| Formula | Functional | Remark | Minimum adatom–S distance at the TS of the lowest-barrier hop [angstrom] | Height above the topmost atom of the clean surface at the saddle point of the lowest-barrier hop [angstrom] | Bader charge at the saddle point of the lowest-barrier hop [e] | Magnitude of the adatom's Hirshfeld spin moment at the transition state of the lowest-barrier hop [Bohr magnetons] |
|---|---|---|---|---|---|---|
| B/1T-ZrS₂ monolayer (single adatom) | r2SCAN+rVV10 | may depend on the cell and k-mesh | 1.80 | -0.56 | 0.92 | 0.00 |